First-principles data

[binary-encounter-Bethe (BEB) theory on G0W0 levels//ωB97X-D3(BJ)] gaseous IrCp(CO)(N2), name: carbonyl(cyclopentadienyl)(dinitrogen)iridium (remark: not checked against measurements): total ionisation cross section σ_ion for 50 eV electrons = 23.8 Å², total ionisation cross section σ_ion for 70 eV electrons = 25.2 Å², total ionisation cross section σ_ion for 100 eV electrons = 24.7 Å², total ionisation cross section σ_ion for 200 eV electrons = 19.9 Å², total ionisation cross section σ_ion for 500 eV electrons = 11.8 Å², total ionisation cross section σ_ion for 1000 eV electrons = 7.23 Å²
[PBEsol on HSE06 geometries] MgO [Fm-3m], Ga on Mg's site next to a vacancy of O, charge 0, spin 1/2, about C4v symmetry, nucleus: Mg with 5 O at 2.06 to 2.11 Å, 4.03 Å from the atom with the most spin: ²⁵Mg NQCC = 0.57 MHz, integrated spin magnetization in the atom's Voronoi volume = 0.163 electrons
[rev-vdW-DF2] reaction (CH3)2NNH2* → CH3N(CH2)NH2* + H* on Ru(0001) precovered with 1.3 hfac per nm², 1.59 nm² cell, hfac: hexafluoroacetylacetonate: transition-state C–H bond length for the bond being broken = 1.43 Å, transition-state imaginary-mode wavenumber with immobile slab atoms, sign dropped = 898 cm^-1, net Bader charge of the adsorbate at the transition state = 0.17 e, zero-point energy correction to the forward activation energy = -0.16 eV
[RPBE//rev-vdW-DF2] Si2H6 adsorbate on a tetragonal MoSi2(112) slab with Si termination and a pre-existing Cl adlayer of 8.1 atoms nm⁻², slab area 1.24 × 10⁻¹⁴ cm² per cell (remark: the same calculation in rev-vdW-DF2 missed its lab check on clean surfaces; the surface itself rearranges; the layer has a lower arrangement that the search missed; may include a further rebuilding of the surface): E_ads (negative if bound) = 0.33 eV, adsorption energy difference from the bare surface (positive if weaker) = 0.13 eV
[LAK on r2SCAN geometries] amorphous gallium zinc oxide with an atomic Ga:Zn ratio of 1:2, O atom (bonded to 1 Ga and 3 Zn; to 1 Ga and 2 Zn without the defect; 3.91 Å from the defect) at an O vacancy (charge +2; the missing O was bonded to 1 Ga and 2 Zn; nearest metals Zn at 1.9 Å, Ga at 2.2 Å, Zn at 2.6 Å, Ga at 3.2 Å and Ga at 3.9 Å) (remark: such values missed their lab check; a learned potential made the glass; includes a lasting rearrangement of the glass): ¹⁷O quadrupole coupling C_Q (eQV_zz/h) = -2.75 MHz
[r2SCAN] amorphous indium zinc oxide with an atomic In:Zn ratio of 1:5, Zn atom (neighbours O at 1.85, 1.97, 2.05 and 2.29 Å; nearest metal Zn at 2.67 Å; 2.03 Å from the defect) at an O vacancy (charge +2; the missing O was bonded to 4 Zn; nearest metals Zn at 1.9 Å, Zn at 2.0 Å, Zn at 2.1 Å, Zn at 2.9 Å and Zn at 3.3 Å) (remark: not checked against measurements; a learned potential made the glass; without the cell's charged background, about 0.2 eV higher per unit of positive charge; with the core hole its sign may differ): Zn 1s XPS binding energy shift (initial-state approximation) referenced to the mean of all Zn sites in the defect-free film = 0.65 eV, ΔEB(Zn 1s, initial state) with respect to the same site in the defect-free cell = 0.75 eV
[HSE06 on r2SCAN geometries] Rh atom dissolved interstitially in amorphous Ge2As3Se5, in charge state +2, EF = (E_VBM + E_CBM)/2, averaged over the most favourable site per cell (remark: not checked against measurements; a learned potential made the glass; the guest binds to a flaw of the glass in some cells; charge or spin leaves the guest in some cells; the glass settled further in some cells): insertion energy relative to an isolated Rh atom = -4.03 eV
[LAK on r2SCAN geometries] MgZnO2 (Pmc2₁) with 3.12% Ce on the Mg site, 6.6×10²⁰ Ce atoms/cm³, periodically doped ordered alloy, neutral impurities, r2SCAN cell parameters from before doping, excluding SOC (remark: not checked against measurements): doping-induced energy shift of the lowest VBM sublevel, majority spin = -0.038 eV, weight of the valence band maximum (VBM) state in its lowest split level, majority spin = 31 %, shift of the second-lowest majority-spin VBM-derived level upon doping = 0.006 eV, majority-spin spectral weight of the second-lowest VBM sublevel = 58 %
[HSE06] alpha-Al2O3 [R-3c], interstitial Ni, charge +3, spin 1/2, about Ci symmetry, nucleus: O with 1 Ni at 1.85 Å and 4 Al at 1.92 to 2.20 Å, 1.85 Å from the atom with the most spin, mean of 2 alike: ¹⁷O principal hyperfine coupling constant (smallest in magnitude) = -9.47 MHz, ¹⁷O A-tensor eigenvalue of intermediate magnitude = -9.85 MHz, ¹⁷O principal hyperfine coupling constant (largest in magnitude) = -11.6 MHz, core-polarization contribution to the ¹⁷O isotropic hyperfine coupling constant = -1.11 MHz
[RPBE-D3//r2SCAN+rVV10] OH adsorbed on α-quartz SiO2(10-10) with 7.6 vicinal silanols per nm², molecular adsorption, coverage 0.76 nm⁻² (remark: the same calculation in r2SCAN+rVV10 missed its lab check): adsorption energy E_ads (negative = exothermic) = -0.45 eV
[r2SCAN+rVV10 on rev-vdW-DF2 geometries] pristine (111) facet of Rh, ordered monolayer of the phosphonic acid C11H26NO3P (R-PO(OH)2 → RPO3H* + ½ H2, R = 11-aminoundecyl), areal density 4.02 nm⁻², 1-molecule supercell (remark: not checked against measurements): average reaction energy per adsorbate (uncoated surface and gas as reference, negative = favourable) = -2.78 eV, work function of the bare surface = 5.25 eV
[HSE06] C-type Y2O3, substitutional F impurity at the O site paired with a substitutional Hf impurity at the Y site, charge -1, spin 1/2, on the Y site with 6 O at a mean 2.28 Å, about C1 symmetry, nucleus: O with 4 Y at 2.22 to 2.30 Å, 4.07 Å from the atom with the most spin: p-orbital spin population in the atom's PAW sphere = 0.015 electrons
[ωB97M-V/SMD//B3LYP-D4] first transition state in the aqueous oxidation of the Si-Si bond of SiF-Si at a corner of a ten-atom cage cut from silicon and capped with H, as on a (111) face (a cluster model of silicon) by H2O2 with NH3, 3 further explicit waters, etchant at 1 mol/L, its parts already together, multistep oxidation; at this point: Si-O forms and H transfer: WBI of the Si–Si bond to the leaving group = 0.96, central Si atomic charge (IAO) = 0.58 e, partial charge on the leaving silicon from intrinsic atomic orbital analysis = 0.22 e, Wiberg index for the partially formed Si-O bond = 0.03
[harmonic transition-state theory on optB88-vdW//rev-vdW-DF2] the reaction Al(N(CH3)2)(Cp)* → Al(Cp)* + N(CH3)2* on Al/Ir-terminated IrAl(110) (remark: the same calculation in rev-vdW-DF2 missed its lab check on barriers; an adsorbate's ring lies on the surface, and has nearly left its metal; the barrier may be far too high, as the path may not begin at the reactant's lowest pose): log10 of the forward rate constant in s⁻¹ at 200 °C = 3.3, log10 of the forward rate constant in s⁻¹ at 300 °C = 5.1, log10 of the forward rate constant in s⁻¹ at 400 °C = 6.4
[PBEsol + harmonic transition-state theory on rescaled r2SCAN geometries and vibrations] Ru2Al3 [I4/mmm, no. 139], diffusion of interstitial Br, highest-D direction, (001) in-plane (remark: not checked against measurements; the small cell strains the interstitial, raising its energy; the small cell strains the saddle, raising its energy; most of the impurity would be trapped at vacancies, so a measured diffusivity would be lower; reaching this path from the most stable site may cost more): common logarithm of the diffusion constant in m² s⁻¹ at 100 °C = -33.7, common logarithm of the diffusion constant in m² s⁻¹ at 400 °C = -21.4, common logarithm of the diffusion constant in m² s⁻¹ at 800 °C = -15.7, diffusion activation energy Q (from the slope of the Arrhenius plot at 400 °C) = 2.05 eV, log₁₀ of the diffusivity prefactor in m²/s at 400 °C = -6.1
[HSE06] monoclinic HfO2 [P21/c, no. 14], substitutional Os impurity at the Hf site, charge +3, spin 1/2, about C1 symmetry, nucleus: Os with 7 O at 1.83 to 2.16 Å, part of the defect and with the most spin (remark: transition-metal guests' couplings missed their lab check; much of the isotropic part may be the PAW potential's error; the PAW potential made test molecules' isotropic parts too large; the orbital term is left out, and may be large; the isotropic part lacks core polarization; in a test radical the isotropic part was over 25% off the all-electron value): smallest-magnitude principal value of the ¹⁸⁹Os hyperfine tensor = -138 MHz, ¹⁸⁹Os A-tensor principal component (middle by magnitude) = -351 MHz, ¹⁸⁹Os A-tensor principal component (largest in magnitude) = -403 MHz
[DD-PBE0 on HSE06 geometries] zircon-type HfSiO4, substitutional Al impurity at the Si site paired with a substitutional Ti impurity at the Hf site, charge +2, spin 3/2, about C1 symmetry, nucleus: O with 1 Si at 1.66 Å and 1 Hf at 2.11 Å, 3.49 Å from the atom with the most spin: ¹⁷O A_iso = -17.8 MHz, electron–nuclear dipolar coupling constant T for ¹⁷O (A∥ = A_iso + 2T) = -34.5 MHz, ¹⁷O quadrupolar coupling constant CQ = -10.6 MHz, integrated spin magnetization in the atom's Voronoi volume = 0.638 electrons
[RPBE on r2SCAN geometries] TiAl3 [I4/mmm, no. 139], substitutional Rh impurity at the Ti site (remark: not checked against measurements): solution energy of Rh relative to bulk Rh and bulk Ti = -0.17 eV
[ωB97X-D3(BJ)] transition state of the gas-phase ligand exchange Sc(Me-amd)3 + BH3 → ScH(Me-amd)2 + BH2N(C(CH3)(NCH3))(CH3), singlet path, step 1 of 2; Me-amd: N,N'-dimethylacetamidinate: interatomic distance R(Sc-N) for the bond cleaved during the reaction = 2.19 Å, bond order (Mayer) of the Sc–N bond broken on going from reactants to products = 1.02, interatomic distance R(B-H) for the bond cleaved during the reaction = 1.20 Å, bond order (Mayer) of the B–H bond broken on going from reactants to products = 0.96, Sc–H distance (bond formed in the reaction) = 3.30 Å, Mayer bond order of the Sc–H bond formed in the reaction = 0.00
[r2SCAN-D4//ωB97X-D3(BJ)] gas-phase dissociative ionization e⁻ + Co(acac)(C4H6) → Co(C4H6) + acac⁺ (rearranged) + 2 e⁻, acac: acetylacetonato, ligand: butadiene (remark: not checked against measurements; a ground state's spin is unsure): thermochemical onset at 0 K = 12.92 eV
[rev-vdW-DF2] solid C12H24B2O4 (SMILES CC1(C)OB(B2OC(C)(C)C(C)(C)O2)OC1(C)C), molecular crystal, sp. gr. P21/c, Z_prim = 2, one ordered configuration of the disordered crystal (remark: this method missed its lab check on differences between like compounds; probably too high, as the crystal has no thermal expansion or disorder; a very soft mode may overstate the entropy and pressure): molar sublimation entropy Δ_subS_m(298 K, 1 bar) = 218 J/(mol K)
[LAK on r2SCAN geometries] amorphous indium gallium oxide with an atomic In:Ga ratio of 3:1, Ga atom (neighbours O at 1.82, 1.88 and 1.94 Å; H at 1.55 Å; nearest metal In at 2.75 Å; 1.55 Å from the defect) at interstitial H (charge -1; as H on metal; nearest metals Ga at 1.6 Å, In at 2.3 Å, In at 3.0 Å, Ga at 3.4 Å and In at 3.5 Å) (remark: such values missed their lab check; a learned potential made the glass; usually not the lowest form at this charge; includes a lasting rearrangement of the glass): gallium-71 quadrupolar coupling C_Q = -25.7 MHz, electric field gradient asymmetry parameter = 0.53
[HSE06//r2SCAN+rVV10] pristine p(2×2)-reconstructed Si0.5Ge0.5(100) slab with tilted dimers after O adsorption at 9.8 per nm², reaction 1/2 O2(g) → O(surface), periodic surface cell, 1.23 nm² in area (remark: r2SCAN+rVV10 missed its lab check on metals; a rebuilt layer, which a real surface needn't reach; one random arrangement of the alloy): mean ΔE_rxn from zero up to this coverage = -4.01 eV, mean reaction energy between 6.5 nm⁻² and this coverage = -4.01 eV
[r2SCAN + T-matrix and Boltzmann transport] beta-Si3N4, substitutional Hf impurity at the Si site, defects of charge -2 at 1×10²⁰ cm⁻³, no scattering by free electrons or holes, mean over crystal directions (remark: this method missed its lab check on dopants that give free carriers; the defect's scattering is probably a little low; this method makes the pure crystal's conductivity far too high): κ_lat at 300 K with the defect modeled as a pure force-constant perturbation = 76.8 W m⁻¹ K⁻¹
[r2SCAN+rVV10] a-InGaZnO4 surface at a coverage of 6.9 OH/nm², band of the O-H stretch of hydrogen-bonded OH bonded to Al, Ga and In (one mode per cell) at the reacting site after the step O-H* + O-AlMe2* → (O)2AlMe* + CH4 (earlier: AlMe3 monomer binds at O-H and loses Me as CH4), computational cell 1.2 nm² in area (remark: one small patch, and a learned potential made the glass; the product may have lower forms): average length of the stretching bonds = 0.994 Å, dHB(H···O) = 1.70 Å
[r2SCAN] 4H-SiC [P63mc], C on Si's site next to a vacancy of Si, on the hexagonal site of Si and the quasi-cubic site of Si, net spin 0 μB at charge 0 and 1 μB at charge -1, in a metastable form at charge -1 (remark: the spin is unsure; may be a broken-symmetry spin state; such values missed their lab check): E(q = 0, Req of q = -1) − E(q = 0, Req of q = 0) = 0.27 eV, dimensionless Huang–Rhys coupling constant S for the defect relaxing in charge state 0 from its charge -1 geometry = 4.1, energy of the effective phonon mode at charge 0, 1D configuration coordinate for the 0/-1 transition = 55 meV, E(q = -1, Req of q = 0) − E(q = -1, Req of q = -1) = 0.26 eV, dimensionless Huang–Rhys coupling constant S for the defect relaxing in charge state -1 from its charge 0 geometry = 4.0, energy of the effective phonon mode at charge -1, 1D configuration coordinate for the 0/-1 transition = 54 meV
[r2SCAN on r2SCAN+rVV10 geometries] clean (010) surface of β-Ga2O3, surface Ga atom (bonded to 3 O, and to Cl of the adsorbate; level with the adsorbate-free surface's top heavy atom; one of 3 alike) beside reacted SiH2Cl2 (split into SiH2 (on O) and 2 × Cl (on Ga)), adsorbed at a surface density of 0.73 × 10¹⁴ per cm² (remark: the surface is metastable, as it has a lower form; other products may be lower): ground-state Bader charge of Ga = 1.82 e, atoms-in-molecules (AIM) charge on Ga with the core vacancy present and its charge counted = 2.19 e, range (max − min) of Ga 2p3/2 shifts over like atoms in the initial-state approximation = 0.57 eV
[RPBE at r2SCAN's lattice] hexagonal La2O3 [P-3m1], Si on La's site next to a vacancy of O, charge +3, at a 4-fold site of O, 6-fold site of O and a 4-fold site of O, C1 symmetry, local vibrational mode: the 2nd highest of 4 (remark: its lab check passed, but had no case like this): wave number within the harmonic approximation = 796 cm^-1
[rev-vdW-DF2//r2SCAN+rVV10] H-terminated Ge(111) (one H per surface Ge atom), etch step (*Ge)GeHF2 + HF(g) → *GeH + GeHF3(g) (HF breaking the last Ge-Ge back bond), simulation box with 1.25 nm² in-plane area (remark: not checked against measurements): ΔE_ads prior to reaction (< 0 when bound) = -0.34 eV, overall reaction energy (isolated reactants to isolated products) = 0.16 eV, adsorbed product complex energy with respect to the isolated reactants = -0.03 eV, energy required to desorb the volatile reaction product = 0.19 eV
[HSE06 on r2SCAN geometries] amorphous gallium zinc oxide with an atomic Ga:Zn ratio of 5:1, O atom (bonded to 2 Ga and 1 Zn; 2.32 Å from the defect) at an O vacancy with two H 2.7 and 4.2 Å away (charge +2; as one H on metal and a hydroxyl; the missing O was bonded to 3 Ga; the metals nearest to the vacant site are Ga at 2.0 Å, Ga at 2.1 Å, Ga at 2.4 Å, Ga at 2.8 Å and Ga at 3.4 Å) (remark: such values missed their lab check; a learned potential made the glass): ¹⁷O quadrupole coupling C_Q (eQV_zz/h) = 6.52 MHz
[PBEsol on HSE06 geometries] ordered Hf0.5Zr0.5O2 [Pc, no. 7], substitutional Ga impurity at the Hf site paired with a substitutional La impurity at the Zr site, polar orthorhombic phase, Hf and Zr in alternate (001) planes, charge -1, spin 1/2, about C1 symmetry, nucleus: O with 1 Hf at 2.12 Å, 1 O at 2.13 Å and 2 Zr at 2.15 to 2.19 Å, with the most spin (remark: this charge is never the stable one): ¹⁷O A_iso = -43.7 MHz, electron–nuclear dipolar coupling constant T for ¹⁷O (A∥ = A_iso + 2T) = -70.3 MHz, ¹⁷O quadrupolar coupling constant CQ = -5.96 MHz, integrated spin magnetization in the atom's Voronoi volume = 0.439 electrons
[rev-vdW-DF2] Al/Ru-terminated RuAl(110) with adsorbed CH2C(C)CC: shortest C-Ru distance (adsorbate C, surface Ru) = 1.89 Å, shortest C-Al distance (adsorbate C, surface Al) = 2.12 Å, maximum C-C bond length within the adsorbate = 1.48 Å, r(C–H) within the adsorbate = 1.09 Å